Computed values

CeIrPH (space group P4/nmm) / r²SCAN / density ρ 9.57 g/cc / formation energy with respect to competing phases 70 meV/atom / cohesive energy per atom 5.22 eV/atom / N(E_F) 0.20 per eV per atom
CaNiPd3O8 (space group R-3m) / r²SCAN / density ρ 5.22 g/cc / formation energy with respect to competing phases 31 meV/atom / cohesive energy per atom 4.28 eV/atom